Simulation summary

- LaRuAl (space group #62): r²SCAN 5d orbital population per La atom (occupied states) 2.2, centre of gravity of the occupied La 5d states with respect to the Fermi energy -2.29 eV, 4f orbital population per La atom (occupied states) 0.2, centre of gravity of the occupied La 4f states with respect to the Fermi energy -1.46 eV, 4d orbital population per Ru atom (occupied states) 7.5, centre of gravity of the occupied Ru 4d states with respect to the Fermi energy -1.83 eV
- LaPdGeP (space group P4/nmm): r²SCAN 5d orbital population per La atom (occupied states) 1.9, 4f orbital population per La atom (occupied states) 0.2, centre of gravity of the occupied La 4f states with respect to the Fermi energy -1.67 eV, 4d orbital population per Pd atom (occupied states) 9.3, centre of gravity of the occupied Pd 4d states with respect to the Fermi energy -3.49 eV, 4s orbital population per Ge atom (occupied states) 1.4
- LaPdCu4 (space group #216): r²SCAN 5d orbital population per La atom (occupied states) 2.7, centre of gravity of the occupied La 5d states with respect to the Fermi energy -2.83 eV, 4f orbital population per La atom (occupied states) 0.2, centre of gravity of the occupied La 4f states with respect to the Fermi energy -2.58 eV, 4d orbital population per Pd atom (occupied states) 9.4, centre of gravity of the occupied Pd 4d states with respect to the Fermi energy -2.67 eV
- Fe3Zn10 (space group #42): r²SCAN 3d orbital population per Fe atom (occupied states) 7.0, centre of gravity of the occupied Fe 3d states with respect to the Fermi energy -2.47 eV, 3d orbital population per Zn atom (occupied states) 10, centre of gravity of the occupied Zn 3d states with respect to the Fermi energy -7.60 eV
- NbWNi6 (space group #25): r²SCAN 4d orbital population per Nb atom (occupied states) 4.4, centre of gravity of the occupied Nb 4d states with respect to the Fermi energy -3.37 eV, 5d orbital population per W atom (occupied states) 5.1, centre of gravity of the occupied W 5d states with respect to the Fermi energy -3.51 eV, 3d orbital population per Ni atom (occupied states) 8.8, centre of gravity of the occupied Ni 3d states with respect to the Fermi energy -2.33 eV
- BaAu2Br8 (space group #97): r2SCAN+rVV10 5p orbital population per Ba atom (occupied states) 6.0, occupied Ba 5p band center relative to the valence band maximum -11.57 eV, 5d orbital population per Au atom (occupied states) 9.2, occupied Au 5d band center relative to the valence band maximum -3.81 eV, 4p orbital population per Br atom (occupied states) 5.4, occupied Br 4p band center relative to the valence band maximum -1.59 eV
- PdPtGe2 (space group #11): r²SCAN 4d orbital population per Pd atom (occupied states) 9.2, centre of gravity of the occupied Pd 4d states with respect to the Fermi energy -3.98 eV, 5d orbital population per Pt atom (occupied states) 8.9, centre of gravity of the occupied Pt 5d states with respect to the Fermi energy -4.35 eV, 4s orbital population per Ge atom (occupied states) 1.5, centre of gravity of the occupied Ge 4s states with respect to the Fermi energy -9.17 eV
- Sc2ZrCu4Si4 (space group #71): r²SCAN 3p orbital population per Si atom (occupied states) 3.4, centre of gravity of the occupied Si 3p states with respect to the Fermi energy -3.68 eV